Calculated properties

When an I atom (in H2ISi; bonded to Si; accepting an H bond from O) of the adsorbed product of the step O-H* + SiH2I2 → O-SiH2I* + HI on α-cristobalite SiO<sub>2</sub>(101) slab with single (Q3) silanols at a coverage of 4.9 nm⁻² (surface coverage 0.61 nm⁻²) is calculated with r2SCAN on r2SCAN+rVV10 geometries (remark: the product may have lower forms), the Q<sub>Bader</sub> of I (ground state) is -0.60 e, the QTAIM charge of I in the presence of the core hole, including the hole's charge is 0.13 e and the gain in QTAIM electron population of the adsorbate due to the core hole (exaggerates the charge transfer) is 0.12.
We ran r2SCAN on r2SCAN+rVV10 geometries on an I atom (no bond to the surface; accepting 3 H bonds from O) of reacted SiH2I2 (split into SiH2 (on O and Zr), I (on Zr) and I (with no bond to the surface)) on surface-hydroxylated m-ZrO<sub>2</sub>(-111) (4.5 OH_br/nm²) (surface coverage 0.75 nm⁻²) (remark: other products may be lower) and found that its Q<sub>Bader</sub> of I (ground state) is -0.69 e, its QTAIM charge of I in the presence of the core hole, including the hole's charge is 0.09 e and its gain in QTAIM electron population of the adsorbate due to the core hole (exaggerates the charge transfer) is 0.23.
We ran r2SCAN on r2SCAN+rVV10 geometries on an I atom (bonded to Ti of the surface; one of 2 alike) of reacted SiH2I2 (split into SiH2 (on Si and Ti) and 2 × I (on Ti)) on bare C54-TiSi2(001) (coverage 0.64 per nm²) (remark: the thin slab distorts; the surface is metastable, as it has a lower form; other products may be lower) and found that its Q<sub>Bader</sub> of I (ground state) is -0.54 e, its QTAIM charge of I in the presence of the core hole, including the hole's charge is 0.01 e and its gain in QTAIM electron population of the adsorbate due to the core hole (exaggerates the charge transfer) is 0.56.
We ran r2SCAN on r2SCAN+rVV10 geometries on an I atom (bonded to Hf, and to Hf of the surface; one of 3 alike) of intact adsorbed HfI4 on hydroxylated monoclinic HfO<sub>2</sub>(-111) surface (2.3 terminal OH/nm², 2.3 bridging OH/nm²) (surface coverage 0.76 nm⁻²) (remark: at best metastable, as a reacted form is lower; a bond of the surface opens) and found that its Q<sub>Bader</sub> of I (ground state) is -0.55 e, its QTAIM charge of I in the presence of the core hole, including the hole's charge is 0.09 e, its gain in QTAIM electron population of the adsorbate due to the core hole (exaggerates the charge transfer) is 0.19 and its CLS_max − CLS_min for I 3d5/2 over like atoms (initial state) is 0.18 eV.
When an I atom (bonded to Hf, and to 3 Mo of the surface) of intact adsorbed HfI4 on Mo(110), with half a layer of O in threefold hollows (2×1) (coverage 0.89 per nm²) is calculated with r2SCAN on r2SCAN+rVV10 geometries, the Q<sub>Bader</sub> of I (ground state) is -0.39 e, the QTAIM charge of I in the presence of the core hole, including the hole's charge is 0.02 e and the gain in QTAIM electron population of the adsorbate due to the core hole (exaggerates the charge transfer) is 0.69.
We ran r2SCAN on r2SCAN+rVV10 geometries on an I atom (bonded to H, and to Ru of the surface) of intact adsorbed HI on bare Ru(0001) (coverage 0.99 per nm²) (remark: at best metastable, as a reacted form is lower) and found that its Q<sub>Bader</sub> of I (ground state) is 0.16 e, its QTAIM charge of I in the presence of the core hole, including the hole's charge is 0.31 e and its gain in QTAIM electron population of the adsorbate due to the core hole (exaggerates the charge transfer) is 0.81.
When an I atom (in HfI3; bonded to Hf, and to Ir of the surface; one of 2 alike) of reacted HfI4 (split into HfI3 (on Ir and O) and I (on Ir)) on Ir(111) surface with a 1/4 ML (2×2) oxygen overlayer in fcc hollow sites (surface coverage 0.98 nm⁻²) is calculated with r2SCAN on r2SCAN+rVV10 geometries (remark: other products may be lower), the Q<sub>Bader</sub> of I (ground state) is -0.23 e, the QTAIM charge of I in the presence of the core hole, including the hole's charge is 0.11 e, the gain in QTAIM electron population of the adsorbate due to the core hole (exaggerates the charge transfer) is 0.75 and the CLS_max − CLS_min for I 3d5/2 over like atoms (initial state) is 0.12 eV.
We ran r2SCAN on r2SCAN+rVV10 geometries on an I atom (bonded to Ti) of intact adsorbed TiI4 on OH-terminated amorphous Al<sub>2</sub>O<sub>3</sub> (7.2 OH nm⁻²) (surface coverage 0.90 nm⁻²) (remark: one small patch, and a learned potential made the glass; the surface is metastable, as it has a lower form; partly dissociated, with a bond stretched by over 18%; a bond of the surface opens) and found that its Q<sub>Bader</sub> of I (ground state) is -0.48 e, its QTAIM charge of I in the presence of the core hole, including the hole's charge is 0.10 e and its gain in QTAIM electron population of the adsorbate due to the core hole (exaggerates the charge transfer) is 0.21.
We ran r2SCAN on r2SCAN+rVV10 geometries on an I atom (bonded to 3 Zn of the surface) of reacted SiH2I2 (split into H2ISi (on O) and I (on Zn)) on bare, unpassivated amorphous InGaZnO<sub>4</sub> (surface coverage 0.86 nm⁻²) (remark: one small patch, and a learned potential made the glass; other products may be lower) and found that its Q<sub>Bader</sub> of I (ground state) is -0.41 e, its QTAIM charge of I in the presence of the core hole, including the hole's charge is 0.17 e and its gain in QTAIM electron population of the adsorbate due to the core hole (exaggerates the charge transfer) is 0.36.
We ran r²SCAN on I in an interstitial position in Cu [Fm-3m] (most stable site, I takes a site of Cu and pushes that atom out, I next to 13 Cu, host Cu displaced off the lattice sites) and found that its I Bader charge is -0.13 e and its iodine atomic volume V from Bader partitioning is 20.0 Å³.
When the V_Al–I complex in ScAl<sub>3</sub> [Pm-3m] (I coordinated by 4 Sc and 8 Al) is calculated with r²SCAN, the I Bader charge is -1.12 e and the iodine atomic volume V from Bader partitioning is 28.5 Å³.
We ran r2SCAN on r2SCAN+rVV10 geometries on an I atom (bonded to Ta; I-Ta 2.71 Å; one of 2 alike) of gaseous tantalum pentaiodide (TaI5) (free gas-phase molecule) and found that its Q<sub>Bader</sub> of I (ground state) is -0.39 e and its QTAIM charge of I in the presence of the core hole, including the hole's charge is 0.13 e.
When an I atom (bonded to Si, and to 2 Ru and Al of the surface; one of 2 alike) of intact adsorbed SiI4 on pristine RuAl(110) (surface coverage 1.00 nm⁻²) is calculated with r2SCAN on r2SCAN+rVV10 geometries (remark: at best metastable, as a reacted form is lower), the Q<sub>Bader</sub> of I (ground state) is -0.32 e, the QTAIM charge of I in the presence of the core hole, including the hole's charge is -0.04 e and the gain in QTAIM electron population of the adsorbate due to the core hole (exaggerates the charge transfer) is 0.75.
When an I atom (bonded to 3 Co of the surface; one of 2 alike) of reacted SiH2I2 (split into SiH (on Co), H (on Co) and 2 × I (on Co)) on clean Co(0001) (surface coverage 1.19 nm⁻²) is calculated with r2SCAN on r2SCAN+rVV10 geometries (remark: other products may be lower), the Q<sub>Bader</sub> of I (ground state) is -0.32 e, the QTAIM charge of I in the presence of the core hole, including the hole's charge is 0.03 e and the gain in QTAIM electron population of the adsorbate due to the core hole (exaggerates the charge transfer) is 0.75.
We ran r2SCAN on r2SCAN+rVV10 geometries on an I atom (in H2ISi; bonded to Si, and to Si of the surface) of reacted SiH2I2 (split into H2ISi (on Ge and Si) and I (on Si)) on bare Si0.5Ge0.5(100), with buckled dimers (p(2×2)) (coverage 0.82 per nm²) (remark: one random arrangement of the alloy; other products may be lower) and found that its Q<sub>Bader</sub> of I (ground state) is -0.43 e, its QTAIM charge of I in the presence of the core hole, including the hole's charge is 0.08 e and its gain in QTAIM electron population of the adsorbate due to the core hole (exaggerates the charge transfer) is 0.43.